Calculated properties

Task: estimate the r²SCAN result for the Cu<sub>4</sub>NiPt<sub>4</sub> (001) surface (I4/mmm) (slab thickness = 5.5 Å).
Answer: magnetic moment 0.25 Bohr magnetons per atom

Task: estimate the GGA-PBEsol result for Pt<sub>7</sub>Co<sub>5</sub> (Cm).
Answer: electronic DOS in a window of about ±0.4 eV centered on the Fermi energy 1.112 states/eV per atom, spin polarization near the Fermi level -40.20 % and largest single-site spin moment (m<sub>max</sub>) 1.885 Bohr magnetons

Task: estimate the GGA-PBEsol result for Bi<sub>3</sub>Sn<sub>2</sub>Au<sub>2</sub>Ag<sub>8</sub>Sb (Fmm2).
Answer: electronic DOS in a window of about ±0.4 eV centered on the Fermi energy 0.348 states/eV per atom

Q: What does SevenNet-l3i5+D3(BJ) (machine-learned potential) give for Y on the Te site (3-fold site) in β-As<sub>2</sub>Te<sub>3</sub> (1 in every 21 substituted)?
A: The substitution energy E<sub>sub</sub> is -1.86 eV.

Q: What does r²SCAN give for a (0001) film of Pt3Zn2 (about 11 Å thick ({111} on the underlying cubic axes), with Ir for the outermost Pt)?
A: The WF is 5.54 eV.

Q: What does r²SCAN give for the BiHgBaNa (110) surface (F-43m) (slab thickness = 8.5 Å)?
A: The E<sub>surf</sub> is 0.41 J m-2.

Task: estimate the LDA result for P on the N site in AgIrBa<sub>2</sub>N (P4/mmm) (1 in every 6 substituted).
Answer: electronic DOS in a window of about ±0.4 eV centered on the Fermi energy 0.408 states/eV per atom

Task: estimate the LDA result for the Ni<sub>5</sub>Ir (010) surface (Amm2) (slab thickness = 5.1 Å).
Answer: magnetic moment 0.70 Bohr magnetons per atom